Simulation summary

We ran r²SCAN on GaZr<sub>4</sub>SiC<sub>2</sub> (P-6m2) and found that its density of states within about 0.2 eV of the Fermi level is 0.337 states/eV per atom.

When InScN<sub>2</sub> (R-3m) (at the lattice parameters of YScN<sub>2</sub>) is calculated with PET-MAD-S 1.6 (machine-learned potential), the lowest optical phonon at the zone centre (negative if imaginary) is 119.3 cm⁻¹.

We ran SevenNet-l3i5 (machine-learned potential) on Ti<sub>2</sub>ScB<sub>6</sub> (P6/mmm) (remark: without LO-TO splitting) and found that its highest zone-center phonon frequency is 854 cm⁻¹.

When Pt<sub>3</sub>SnSe<sub>8</sub> (C2/m) is calculated with r²SCAN+D3(BJ), the lattice constant a is 11.23 Å, the lattice constant b is 7.492 Å, the lattice constant c is 6.474 Å, the density is 8.146 g/cm³, the mean distance to the nearest neighbour is 2.531 Å and the β of the conventional cell is 90.23 °.

We ran r²SCAN+SOC on AlIn<sub>4</sub>NSb<sub>4</sub> (R3m) and found that its calculated band gap is 0.00 eV.

When Ta3Nb2Fe (Cmmm) (spins alternating (001) planes) is calculated with HSE (remark: doubtful: it includes the strain energy of another functional's geometry), the energy relative to the ferromagnetic start is 34.75 meV per Fe atom.

When Mg2Sc2Ta (I4/mmm) is calculated with PET-MAD-S 1.6 (machine-learned potential), the volume is 22.1 Å³ per atom.

When W<sub>4</sub>TaZrTi<sub>2</sub>Si<sub>4</sub> (Amm2) is calculated with PET-MAD-S 1.6 (machine-learned potential), the bulk modulus is 202 GPa.

When ZnKN<sub>3</sub>O<sub>6</sub> (R3) (at the lattice parameters of KCdN<sub>3</sub>O<sub>6</sub>) is calculated with PBEsol+U, the calculated band gap is 2.31 eV.

When BaAs<sub>2</sub>H<sub>8</sub> (C2/m) is calculated with HSE06+D3 (remark: doubtful: it relaxed to a cell whose proportions differ from the given one's by over 8%), the volume is 16.5 Å³ per atom.

When Au<sub>5</sub>Fe<sub>2</sub>Si (Pbam) is calculated with GGA-PBEsol (remark: not the ground state), the density of states within about 0.4 eV of the Fermi level is 0.913 states/eV per atom, the spin polarisation near the Fermi level is -65.99 % and the largest spin moment on one atom is 2.947 μB.

We ran GGA-PBEsol on GaCo<sub>2</sub>Sc (Cmcm) and found that its density of states within about 0.2 eV of the Fermi level is 0.836 states/eV per atom, its spin polarisation near the Fermi level is -27.91 %, its shear modulus (Hill average) is 58.04 GPa, its Young's modulus (Hill average) is 153.2 GPa, its largest spin moment on one atom is 0.597 μB and its Poisson's ratio (Hill average) is 0.320.

When Au<sub>2</sub>V (Cmcm) is calculated with HLE17, the net magnetic moment is 0.00 μB per atom.

When Zn<sub>2</sub>Os<sub>2</sub>LaC (P4/mmm) is calculated with optB88-vdW, the volume is 16.2 Å³ per atom.

When Ta2TiMoSi4 (Pmm2) (+1% uniaxial strain along [010], other dimensions held) is calculated with r²SCAN, the density of states within about 0.2 eV of the Fermi level is 0.393 states/eV per atom, the energy relative to the unstrained cell is 1.734 meV/atom and the uniaxial stress, positive in tension is 3.510 GPa.

We ran r²SCAN on PdYSi (P6<sub>3</sub>/mmc) (remark: doubtful: it relaxed to a cell whose proportions differ from the given one's by over 8%) and found that its elastic constant C33 is 105.4 GPa, its elastic constant C44 is 44.81 GPa, its Poisson's ratio (Hill average) is 0.336, its longitudinal speed of sound in a polycrystal is 5.096 km/s, its transverse speed of sound in a polycrystal is 2.533 km/s and its elastic Debye temperature is 311.7 K.